Task: estimate the GGA-PBE result for orthorhombic Mn2CuSi2 (Pmma, orthorhombic).
Answer: net moment 0.00 μB/atom

Task: estimate the GGA-PBEsol result for orthorhombic CoFe (Pmm2, orthorhombic).
Answer: net moment 2.13 μB/atom
As measured, CoFe (Pm-3m) has a saturation moment per atom of 2.5 μB (0 K).

Q: What does GGA-PBEsol give for VFeN2 (P-4m2) (-2% uniaxial strain along [100])?
A: The net moment is 0.13 μB/atom.

Task: estimate the GGA-PBEsol result for Mg2TiMnO6 (P4/mmm) (remark: not the ground state).
Answer: net moment 0.30 μB/atom

Task: estimate the HSE06 result for tetragonal NiIn2O4 (I4/mmm, tetragonal).
Answer: net moment 0.26 μB/atom

Task: estimate the WC result for austenitic Ni2MnGa.
Answer: net moment 1.02 μB/atom
In experiments on it, the saturation moment per atom is 1.04 μB (L21, spontaneous magnetisation at 4.2 or 5 K).

Q: What does revPBE give for trigonal MnFePtNi (P3m1, trigonal) (remark: doubtful)?
A: The net moment is 0.08 μB/atom.

Q: What does GGA-PBE give for trigonal EuSnN2 (P3m1, trigonal) ((10-10) in-plane biaxial strain of -3%, no out-of-plane cell relaxation)?
A: The net moment is 1.65 μB/atom.

Task: estimate the PW91 result for Fe6CoPd (Amm2) (+2.25% shear strain between [100] and [010]).
Answer: net moment 2.23 μB/atom

Q: What does GGA-PBEsol give for BaSrFeBiO6 (F-43m) (at 2 GPa) (remark: not the ground state)?
A: The net moment is 0.30 μB/atom.

Task: estimate the PW91 result for a free-standing 2D crystal of VHfS2Se2.
Answer: net moment 0.18 μB/atom

Q: What does optB86b-vdW give for cubic AlCo (Pm-3m, cubic) (in the TiCo lattice)?
A: The net moment is 0.00 μB/atom.